Calculated properties

Ce4GePo3 [I4/mmm] / r2SCAN+rVV10 / states at the Fermi level per eV per atom of its element (Ce 5d): 0.68 / states at the Fermi level per eV per atom of its element (Ce 4f): 0.64 / states at the Fermi level per eV per atom of its element (Ge 4s): 0.002 / states at the Fermi level per eV per atom of its element (Ge 4p): 0.11 / states at the Fermi level per eV per atom of its element (Po 6p): 0.038